Simulation summary

According to LAK, a neutral actinium self-interstitial in trigonal AcHgIO6 (P312, no. 149) (vs. pure elements, 27 atoms/cell) (remark: doubtful: it includes the strain energy of another functional's geometry) has an energy of formation of -1.46 eV.
According to r2SCAN, the neutral gold vacancy in hexagonal Au2Pd3Sr (P6/mmm, no. 191) (36-site supercell) has an average nearest-neighbor outward relaxation at the defect site of -0.048 angstrom and a maximum atomic displacement in the host lattice of 0.149 angstrom.
At the r²SCAN+rVV10 level, neutral palladium on the scandium site in cubic MgNiPdSc (F-43m, no. 216) (32-site supercell) shows an electronic DOS in a window of about ±0.4 eV centered on the Fermi energy of 0.548 states/eV per atom.
According to HSE06, a neutral As vacancy in Ti6ZnAs2 (P31m) (54-atom cell) has an electronic DOS in a window of about ±0.4 eV centered on the Fermi energy of 0.559 states/eV per atom.
At the r²SCAN+D3(BJ) level, a tungsten substitutional on niobium (site 3 of 3) in 4Ha-NbSe2 (1 of 12 replaced) shows a lattice parameter a of 3.448 angstrom, a mean dopant-site bond length (CN = 6) of 2.549 angstrom and an atomic volume change ΔΩ/Ω_0 of -0.706 %.
According to PBEsol, the neutral tin vacancy in hexagonal Hf6MnSn2 (P-62m, no. 189) (vs. pure elements, 27 atoms/cell) has an energy of formation of 3.54 eV.
At the SCAN level, monoclinic AlCo2Si2 (C2/m, no. 12) shows an electronic DOS in a window of about ±0.4 eV centered on the Fermi energy of 0.319 states/eV per atom.
According to r2SCAN, a rubidium substitutional on potassium in monoclinic HKO (P2_1/c, no. 14) (1 of 24 replaced) has a computed largest energy gap near the Fermi level of 4.550 eV and a computed gap between the highest occupied and lowest unoccupied levels of 4.550 eV.
At the r2SCAN level, a film, in (110) orientation, of GaNiSc2 (around 9 Å in thickness, indices relative to the ordered structure's axes, outermost Ni exchanged for Pd) shows an electronic DOS in a window of about ±0.2 eV centered on the Fermi energy of 0.704 states/eV per atom.
At the r2SCAN level, rhombohedral AuCMn2(11-20) (R-3m, no. 166) (8.6 Å thick) (remark: doubtful) shows a work function of 4.30 eV.
According to r²SCAN+rVV10, neutral chromium on the vanadium site (next to 4 Cr, 1 Mn and 9 V) in tetragonal CrMnV4 (P4/mmm, no. 123) (24-site supercell) has an electronic DOS in a window of about ±0.4 eV centered on the Fermi energy of 0.799 states/eV per atom.
At the AM05 level, neutral aluminum on the strontium site in tetragonal Al4NiPt3Sr2 (P-4m2, no. 115) (vs. pure elements, 30 atoms/cell) (remark: doubtful: it includes the strain energy of another functional's geometry) shows an energy of formation of 2.13 eV.
According to PBEsol, an arsenic substitutional on sulfur (next to 2 Hf and 1 Sn) in monoclinic HfS4Sn (C2/m, no. 12) (1 of 24 replaced) (remark: doubtful: the moment doesn't fit the electron count, so bands are partly filled on this k-mesh) has a net spin magnetization integrated over the cell of 1.36 μB and a largest local spin magnetic moment μ_spin of 0.741 μB.
At the r2SCAN level, a film, in (101) orientation, of Cr8Mo (approximately 8 Å thick, {310} in cubic notation, with tungsten replacing the outermost chromium) shows a computed energy band gap of 0.00 eV.
According to HSE06, a neutral hydrogen interstitial defect in monoclinic BaO5SiZr (C2/c, no. 15) (32-site supercell) has a maximum atomic displacement in the host lattice of 0.197 angstrom.
At the r2SCAN level, ZrFeNiSi2 (I-4m2) shows a formation energy from the elements of -0.66 eV atom⁻¹.
At the MACE-MPA-0 (machine-learned potential) level, SrIrO4 (C2/c) shows an atomic volume of 15.4 Å³/atom.
At the MS0 level, a cadmium substitutional on indium in cubic AgHfInPd (F-43m, no. 216) (1 of 8 replaced) shows an electronic DOS in a window of about ±0.4 eV centered on the Fermi energy of 0.411 states/eV per atom.
According to PBEsol, PdBiSe (P213) has an atomic volume of 22.1 Å³/atom.
At the PBEsol level, C substituting for N (site 2 of 4) in TaNb7N4 (P3m1) (1 in 16) shows a substitution energy of 0.87 eV.
According to r2SCAN, rhombohedral CaF6Pt (R-3, no. 148) has a lattice parameter a of 5.223 angstrom and a lattice parameter c of 14.87 angstrom. Measurements on CaF6Pt (R-3) find a = 5.25, c = 14.78 Å (LiSbF6 type, powder).
According to DD-r²SCANH, a gold substitutional on scandium in wolframite-type O4ScTa (1 of 4 replaced) has a computed gap between the highest occupied and lowest unoccupied levels of 2.566 eV, a net spin magnetization integrated over the cell of 2 μB and a largest local spin magnetic moment μ_spin of 1.035 μB.
At the rVV10 level, an isolated sheet of monoclinic ordered Hf0.4Zr0.6S1.4Se0.6 (Cm, no. 8) (1 monolayer) shows a formation energy from the elements of -1.48 eV atom⁻¹.
At the BEEF-vdW level, a tin substitutional on titanium (14-fold site) in orthorhombic GeN2Ti4 (Cmcm, no. 63) (1 of 24 replaced) shows an electronic DOS in a window of about ±0.4 eV centered on the Fermi energy of 0.537 states/eV per atom.
According to HISS+SOC, orthorhombic Au3Zr(100) (Pmmn, no. 59) (4.8 Å thick) has a work function of 4.60 eV.
According to PBEsol, tetragonal Ta3VW4 (P4/mmm, no. 123) has an electronic DOS in a window of about ±0.2 eV centered on the Fermi energy of 0.727 states/eV per atom, an isotropic shear modulus μ (Hill approximation) of 75.22 GPa, a VRH-averaged elastic modulus E of 206.0 GPa, an elastic stiffness c11 of 387.4 GPa, an elastic stiffness c12 of 191.7 GPa and an elastic stiffness c13 of 202.0 GPa.
According to r²SCAN-L, K2CuNiF6 (I4/mmm) (remark: doubtful) has a largest local spin magnetic moment μ_spin of 1.538 μB.
According to MEAM (force field), rhombohedral CoFe3Ni3 (R3m, no. 160) has a minimum optical phonon frequency ω_min at the Γ point (imaginary modes negative) of 53.58 1/cm.
According to r²SCAN+rVV10, a copper substitutional on tantalum in baddeleyite-type NOTa (1 of 8 replaced) has a substitution energy of 10.18 eV.
According to r2SCAN, the neutral vanadium vacancy in hexagonal CsI3V (P6_3/mmc, no. 194) (30-site supercell) (remark: not the ground state; doubtful) has a computed largest energy gap near the Fermi level of 1.323 eV.
According to r²SCAN+SOC, tetragonal Ca3Pd4Zr (P4/mmm, no. 123) has an electronic DOS in a window of about ±0.4 eV centered on the Fermi energy of 0.467 states/eV per atom.
According to HSE06, orthorhombic ordered Ba0.5Sr0.5TiO3 (Imm2, no. 44) has a computed energy band gap of 3.46 eV. In the lab, Ba0.5Sr0.5TiO3 (alloy, Pm-3m) shows an optical gap of 3.05 eV (film, spin-coated at 5500 rpm on Si, annealed at 850 C, Tauc plot from reflectance).